{"compound": "KTiSe2", "space_group": "R3m, #160", "method": "DFT (r2SCAN)", "DOS within ~0.2 eV of EF [states/eV per atom]": 0.319, "average electron speed at the Fermi level [10⁵ m/s]": 2.136, "spin polarization near the Fermi level [%]": 97.79, "largest local spin magnetic moment μ_spin [μ_B]": 0.864}